gaseous bis(tert-butylimido)bis(dimethylamido)molybdenum (Mo(NtBu)2(NMe2)2), N atom (bonded to C and Mo; one of 2 alike), free molecule by HSE06 ΔSCF on r2SCAN+rVV10 geometries (remark: its lab check passed, but lacked some of these elements) → core-level N 1s binding energy (from the vacuum level, calibrated to one measured line) 402.20 eV, core-level N 1s binding-energy shift (relative to N bonded to 3 H in gaseous NH3) -3.32 eV
electron-induced dipolar dissociation of gaseous MoSCl3 into Cl⁻ and MoSCl2⁺ by PBE0-D3(BJ)//ωB97X-D3(BJ) (remark: not checked against measurements) → thermochemical threshold energy at 0 K 8.61 eV
amorphous In-Ga-Zn oxide (In:Ga:Zn = 3:1:2), O atom (bonded to 1 In, 1 Ga and 2 Zn; 2.85 Å from the defect) at interstitial H (charge -1; as a hydroxyl; nearest metals Zn at 2.3 Å, Ga at 2.4 Å, Zn at 2.7 Å, In at 2.8 Å and Ga at 2.8 Å) by HSE06 on r2SCAN geometries (remark: such values missed their lab check; a learned potential made the glass; it may ionize in a larger cell; metals trap two of the electrons, and in HSE06 such forms are almost never as stable as charge +1; includes a lasting rearrangement of the glass) → quadrupole coupling C_Q of ¹⁷O -2.19 MHz
gas-phase reaction Si(SH)4 → Si(SH)3 + SH by a collision-limit estimate on CCSD(T)//PBE0-D3(BJ) (remark: not checked against measurements) → log10 of an upper bound on the high-pressure rate constant in s⁻¹ (200 °C) -21.1, log10 of an upper bound on the high-pressure rate constant in s⁻¹ (300 °C) -14.3, log10 of an upper bound on the high-pressure rate constant in s⁻¹ (400 °C) -9.4
adsorbed H2 on Si/Ti-terminated Ti5Si3(0001) by r2SCAN+rVV10//rev-vdW-DF2 (remark: the same calculation in rev-vdW-DF2 missed its lab check on binding energies; run without spin, with rev-vdW-DF2's change with spin added; the program warned about an electronic state) → harmonic free energy of adsorption at 10 Pa (200 °C) 0.54 eV, harmonic free energy of adsorption at 10 Pa (300 °C) 0.73 eV, harmonic free energy of adsorption at 10 Pa (400 °C) 0.91 eV
elementary step *Al(CH3CH(CH2)CH3)2 → *Al(CH3CH(CH2)CH3) + *CH3CH(CH2)CH3 over the Al–Ir-terminated IrAl (110) facet by rev-vdW-DF2 → Al-C distance in the transition state (breaking bond) 2.69 Å, magnitude of the transition state's imaginary frequency (rigid slab) 136 cm-1, net Bader charge on the adsorbate in the transition state 0.59 e, zero-point correction to the forward barrier 0.01 eV
reaction cyclo[C(CF3)CHC(CF3)OSiO]* → SiOC(CF3)(CHC(CF3)(O))* on Rh(211) by harmonic transition-state theory on rev-vdW-DF2 (remark: this method missed its lab check on barriers) → log10 of the forward rate constant in s⁻¹ (200 °C) 7.5, log10 of the forward rate constant in s⁻¹ (300 °C) 8.4, log10 of the forward rate constant in s⁻¹ (400 °C) 9.1, log10 of the backward rate constant in s⁻¹ (300 °C) 9.1
4H-SiC(0001) with one Si–H bond at every outermost Si atom, band of the rock of CH3 bonded to Si (the 2nd highest in wavenumber of 3 such; 2 modes per cell) at the reacting site after the step Si-H* + SiMe3(NMe2) → Si-SiMe3* + HNMe2, A_cell = 1.0 nm² by PBEsol (remark: the product may have lower forms) → harmonic wavenumber (intensity-weighted mean) 731 cm-1
reaction Ru(acac)2(CO)2(g) + chd(g) → Ru(s) + cyclo[CH2CH2CH2CH2CHCH](g) + 3 C2H4(g) + 6 CO(g), acac: acetylacetonate, chd: 1,3-cyclohexadiene by RPBE//rev-vdW-DF2 (remark: this method missed its lab check, putting depositions too far uphill) → electronic reaction energy 5.89 eV, reaction free energy with each gas at 1 bar (200 °C) -0.69 eV, reaction free energy with each gas at 1 bar (300 °C) -1.93 eV, reaction free energy with each gas at 1 bar (400 °C) -3.15 eV
amorphous In-Ga-Zn oxide (In:Ga:Zn = 2:3:1), O atom (bonded to 2 In and 2 Ga at 2.00 to 2.24 Å), defect-free, quenched sample 2 by HSE06 on r2SCAN geometries (remark: such values missed their lab check; a learned potential made the glass; the sign means little, as η is near 1) → quadrupole coupling C_Q of ¹⁷O -2.09 MHz
amorphous indium gallium zinc oxide with an atomic ratio of In:Ga:Zn = 2:1:1, O atom (of a hydroxyl; neighbours Zn at 2.02 Å (which has 4 O), Zn at 2.09 Å (5 O), In at 2.17 Å (6 O); H at 0.996 Å; 1.0 Å from the defect) at interstitial H (charge +1; as a hydroxyl; nearest metals Zn at 2.4 Å, In at 2.6 Å, Zn at 2.6 Å, Ga at 2.7 Å and In at 2.8 Å) by LAK on r2SCAN geometries (remark: such values missed their lab check; a learned potential made the glass; includes a lasting rearrangement of the glass) → quadrupole coupling C_Q of ¹⁷O -4.04 MHz, field-gradient asymmetry η 0.36
dissociative electron attachment to gas-phase GeH2(NH2) forming NH2⁻ and GeH2 by B2GP-PLYP-D3(BJ)//ωB97X-D3(BJ) (remark: not checked against measurements) → thermochemical threshold energy at 0 K 1.93 eV